{"formula": "TiMo2Al2", "sg": "P4/mbm, No. 127", "case": "(1 0 0) surface, 13.5 Å film", "xc": "rev-vdW-DF2", "remark": "doubtful: it includes the strain energy of another functional's geometry", "specific surface energy [J/m2]": 2.79}